First-principles data

rev-vdW-DF2 run on O2 adsorbed on Sc/Si-terminated ScSi(010) (axes c < a < b) (remark: the program warned about an electronic state) finished: shortest bond from adsorbate O to surface Sc = 1.94 Å, O-O bond length within the adsorbate = 1.44 Å